Simulation summary

KPbBiF6 in P-6 by PBE → density 6.67 g/cm³, energy above competing phases 14 meV/atom, cohesive energy 3.98 eV/atom
cubic Lu3NaCO3 in Pm-3m, no. 221 by r2SCAN → density 9.68 g/cm³, energy above competing phases 24 meV/atom, cohesive energy 6.32 eV/atom, states at Fermi level 0.01 per eV per atom
monoclinic Al3Mo2Si in C2, no. 5 by r2SCAN → density 5.69 g/cm³, energy above competing phases 83 meV/atom, cohesive energy 4.76 eV/atom, states at Fermi level 0.34 per eV per atom
orthorhombic NpLiCsS3 in Cmcm, no. 63 by r2SCAN → density 4.79 g/cm³, cohesive energy 4.38 eV/atom
tetragonal ZnY2Ge2 in P4/mbm, no. 127 by PBEsol → density 6.31 g/cm³, states at Fermi level 0.32 per eV per atom
orthorhombic Pb2AuCs3Ge2 in Pmmn, no. 59 by r2SCAN+rVV10 → density 5.97 g/cm³, cohesive energy 2.88 eV/atom
tetragonal NpCsO4 in P4/nmm, no. 129 by r2SCAN → density 6.72 g/cm³, cohesive energy 5.21 eV/atom
ZrNCl in R-3m by r2SCAN → density 4.32 g/cm³, energy above competing phases -193 meV/atom, cohesive energy 6.05 eV/atom
monoclinic Be5P4N10 in Cm, no. 8 by PBE → density 3.18 g/cm³, energy above competing phases 33 meV/atom, cohesive energy 5.32 eV/atom
rhombohedral MnZnO3 in R3c, no. 161 by PBE → density 5.76 g/cm³, energy above competing phases 87 meV/atom, cohesive energy 4.38 eV/atom
tetragonal Ni2HfB2C in I4/mmm, no. 139 by r2SCAN → density 9.17 g/cm³, energy above competing phases 156 meV/atom, cohesive energy 6.38 eV/atom, states at Fermi level 0.66 per eV per atom
triclinic Tc2OsCrSr4O12 in P-1, no. 2 by r2SCAN → density 6.72 g/cm³, energy above competing phases 7 meV/atom, cohesive energy 5.69 eV/atom
tetragonal FeSrAsF in P4/nmm, no. 129 by r2SCAN → density 5.37 g/cm³, energy above competing phases -41 meV/atom, cohesive energy 4.59 eV/atom
monoclinic ordered AsSe0.5S0.5 in Pc, no. 7 by r2SCAN+rVV10 → density 4.13 g/cm³, energy above competing phases 25 meV/atom, cohesive energy 3.09 eV/atom
orthorhombic Rb2P3 in Fmmm, no. 69 by r2SCAN → density 2.72 g/cm³, energy above competing phases -50 meV/atom, cohesive energy 2.90 eV/atom
rhombohedral sodium tin trichloride (NaSnCl3) in R3c, no. 161 by r2SCAN+rVV10 → density 2.91 g/cm³, energy above competing phases 31 meV/atom, cohesive energy 3.27 eV/atom
PdBeAs in P4/nmm by r2SCAN → density 7.46 g/cm³, energy above competing phases 261 meV/atom, cohesive energy 3.76 eV/atom, states at Fermi level 0.32 per eV per atom
filled skutterudite Fe4GdP12 by r2SCAN → density 5.34 g/cm³, energy above competing phases 16 meV/atom, cohesive energy 4.27 eV/atom, states at Fermi level 0.29 per eV per atom
tetragonal SnFe7N2 in P4/mmm, no. 123 by PBE → density 8.08 g/cm³, energy above competing phases 23 meV/atom, cohesive energy 4.84 eV/atom, states at Fermi level 0.80 per eV per atom
orthorhombic cuprous ferrite (CuFeO2) in Pna21, no. 33 by r2SCAN → density 5.44 g/cm³, energy above competing phases 97 meV/atom, cohesive energy 4.71 eV/atom; vs experiment: CuFeO2 (delafossite, R-3m): density 5.52 g/cm³ (synthetic)
Au2MnAl in Pmma by r2SCAN → density 12.14 g/cm³, energy above competing phases 50 meV/atom, cohesive energy 3.75 eV/atom, states at Fermi level 0.32 per eV per atom
rhombohedral SiTe4 in R-3m, no. 166 by PBE+D3 → density 6.55 g/cm³, states at Fermi level 0.36 per eV per atom
hexagonal PtBaP in P-6m2, no. 187 by r2SCAN → density 8.30 g/cm³, energy above competing phases 73 meV/atom, cohesive energy 4.89 eV/atom, states at Fermi level 0.45 per eV per atom
hexagonal GaCu3Ta2 in P63/mmc, no. 194 by PBE → density 12.11 g/cm³, energy above competing phases 63 meV/atom, cohesive energy 4.96 eV/atom, states at Fermi level 1.09 per eV per atom
orthorhombic IrRhRbF6 in Pmmm, no. 47 by r2SCAN → density 5.48 g/cm³, energy above competing phases 268 meV/atom, cohesive energy 3.82 eV/atom
tetragonal ThSc2SrO6 in P4/nbm, no. 125 by r2SCAN → density 6.40 g/cm³, cohesive energy 7.02 eV/atom
orthorhombic Li2CsSb in Pmmn, no. 59 by PBE → density 3.45 g/cm³, energy above competing phases -27 meV/atom, cohesive energy 2.24 eV/atom
orthorhombic Cu2KF6 in Ima2, no. 46 by r2SCAN → density 3.58 g/cm³, energy above competing phases 6 meV/atom, cohesive energy 3.64 eV/atom, states at Fermi level 0.13 per eV per atom
monoclinic GdO2H2Br in P21/m, no. 11 by r2SCAN+rVV10 → density 5.93 g/cm³, energy above competing phases -55 meV/atom, cohesive energy 4.89 eV/atom
rhombohedral BeLi6N3 in R-3m, no. 166 by r2SCAN → density 1.65 g/cm³, cohesive energy 3.28 eV/atom, states at Fermi level 0.09 per eV per atom
hexagonal Hg5Sm3 in P-62m, no. 189 by r2SCAN → density 11.56 g/cm³, states at Fermi level 0.633 per eV per atom
Ir2Pt2B in P63/mmc by r2SCAN → density 19.71 g/cm³, energy above competing phases 59 meV/atom, cohesive energy 6.44 eV/atom, states at Fermi level 0.94 per eV per atom